At the r2SCAN on HSE06 geometries level, a boron atom occupying a silicon lattice site complexed with an aluminum atom occupying a silicon lattice site (BSi–AlSi) in β-N4Si3 (P63/m, hexagonal) (charge -1, spin 1/2, about Cs symmetry, nucleus: Si with 4 N at 1.73 to 1.76 Å, 3.22 Å from the atom with the most spin, mean of 2 alike) (remark: the isotropic part lacks core polarization) shows an A_iso(²⁹Si) of 4.28 MHz and a silicon-29 dipolar hyperfine coupling constant (A∥ − A_iso)/2 of -0.60 MHz. According to PBEsol on HSE06 geometries, interstitial gold (Au_i) in 4H-CSi (4H polytype, charge +2, spin 1/2, about Cs symmetry, nucleus: Si with 4 C at 1.83 to 1.90 Å, 1.83 Å from the atom with the most spin) (remark: the isotropic part lacks core polarization) has an A_iso(²⁹Si) of 13.5 MHz and a silicon-29 dipolar hyperfine coupling constant (A∥ − A_iso)/2 of -0.15 MHz. At the HSE06 level, a substitutional selenium impurity complexed with a substitutional gallium impurity (SeSi–GaSi) in Si (charge 0, spin 1/2, about C3v symmetry, nucleus: Si with 4 Si at 2.36 Å, 5.83 Å from the atom with the most spin, mean of 6 alike) (remark: probably depends on the cell's size; the isotropic part lacks core polarization) shows an A_iso(²⁹Si) of -19.2 MHz and a silicon-29 dipolar hyperfine coupling constant (A∥ − A_iso)/2 of -0.50 MHz. At the HSE06 level, a nickel atom occupying a silicon lattice site (NiSi) in sinoite (N2OSi2) (charge +1, spin 5/2, about C1 symmetry, nucleus: Si with 1 O at 1.61 Å and 3 N at 1.70 to 1.75 Å, 3.06 Å from the atom with the most spin) (remark: the isotropic part lacks core polarization) shows an A_iso(²⁹Si) of 4.15 MHz and a silicon-29 dipolar hyperfine coupling constant (A∥ − A_iso)/2 of -0.27 MHz. At the r2SCAN on HSE06 geometries level, Sn on Si's site next to interstitial Li in alpha-quartz SiO2 (P3221) (charge 0, spin 1/2, about C1 symmetry, nucleus: Si with 4 O at 1.59 to 1.62 Å, 3.22 Å from the atom with the most spin) (remark: the isotropic part lacks core polarization) shows an A_iso(²⁹Si) of -5.94 MHz and a silicon-29 dipolar hyperfine coupling constant (A∥ − A_iso)/2 of -1.32 MHz. At the DD-PBE0 on HSE06 geometries level, Ga on Si's site next to Ga on Si's site in zinc-blende SiGe (F-43m) (an ordered alloy, charge -1, spin 1/2, about C2v symmetry, nucleus: Si with 4 Ge at 2.39 to 2.41 Å, 6.1 Å from the atom with the most spin, mean of 4 alike) (remark: the cell is far too small for this state; the isotropic part lacks core polarization) shows an A_iso(²⁹Si) of -0.96 MHz and a silicon-29 dipolar hyperfine coupling constant (A∥ − A_iso)/2 of -1.49 MHz. According to PBEsol on HSE06 geometries, a nitrogen atom occupying an oxygen lattice site complexed with a fluorine atom occupying an oxygen lattice site (NO–FO) in zircon-type HfO4Si (charge -1, spin 1/2, about Cs symmetry, nucleus: Si with 1 N at 1.63 Å, 2 O at 1.65 Å and 1 Si at 2.64 Å, with the most spin) (remark: this charge is never the stable one; the isotropic part lacks core polarization) has an A_iso(²⁹Si) of -503 MHz and a silicon-29 dipolar hyperfine coupling constant (A∥ − A_iso)/2 of -42.0 MHz.